HSE06 run on HfVO4(0 0 1) [No. 14], 14.6 Å film finished: electron affinity = 4.21 eV
r²SCAN+rVV10 run on dichlorodioxomolybdenum(VI) (MoO2Cl2), hydrogen replacing oxygen (H_O) (site 2 of 2) in a sheet, 1 in 8 finished: electron affinity = 5.84 eV
HSE06 run on Ba2Pt3 [Cmce], (110) surface, 4.9 Å film finished: electron affinity = 2.58 eV
r²SCAN run on CsNa2Bi [Fm-3m], (110) surface, 11.5 Å film finished: electron affinity = 1.93 eV
r²SCAN run on PtPd3Te8(10-10) [No. 164], 3.5 Å film finished: electron affinity = 4.51 eV
r²SCAN run on antifluorite magnesium methanide(1 1 1), 9.4 Å film finished: electron affinity = 2.11 eV
SCAN+rVV10 run on Rb2KTcO4(1 0 0) [No. 82], 12.7 Å film finished: electron affinity = 2.35 eV
r²SCAN run on MgCd2ZnSe4(11-20) [No. 156], 10.5 Å film finished: electron affinity = 3.90 eV